Formula & Symmetry & Case & Method & Remark & Result \\
\hline
Co2 Cu3 Ni1 (11-20) surface & P3m1 & 4.9 Å thick film & vdW-DF-cx & doubtful: it includes the strain energy of another functional's geometry & specific surface energy 2.7 J/m² \\
C2 Ge2 Pb1 Si3 & Fmm2 & - & r²SCAN & - & length of lattice vector c 10.78 Å; crystal density 5.579 g/cm^3; mean nearest-neighbor separation 2.102 Å; average nearest-neighbor distance around Pb (CN = 4) 2.694 Å \\
C6 Nb4 Ta1 Ti1 & P1 & P atom occupying a C lattice site (PC) (next to 3 Nb, 1 Ta and 2 Ti), 1 out of 18 & r²SCAN & - & average DOS within approximately ±0.4 eV of the Fermi level 0.326 states/eV per atom \\
wurtzite-stannite Cu2ZnGeS4 & Pmn21 & Ti atom occupying a Cu lattice site (TiCu), 1 out of 8 & PBEsol+DMFT & doubtful: the cells may differ in a second way, such as a distortion that only some of them made, so their differences needn't come from the stated change & largest lasting magnetic moment of any d shell in the paramagnetic regime 0.916 μ_B; maximum short-time (τ = 0) d-shell moment 1.610 μ_B \\